Calculated properties

r²SCAN+D3(BJ) gives schuetteite (Hg3SO6) (space group P3_121) (under biaxial strain of +2.4% in the (0001) plane) (remark: doubtful) a theoretical bandgap energy of 0.71 eV.